Computed values

BiSb₃P₄Te₄ (No. 1) was studied in rVV10, where its mass density equals 5.177 g/cc, its average nearest-neighbor distance ⟨d_NN⟩ equals 2.494 Å, its lattice parameter a equals 6.751 Å, its length of lattice vector b equals 7.696 Å, its c equals 8.627 Å and its first-shell ⟨d⟩ at the Te site equals 2.575 Å.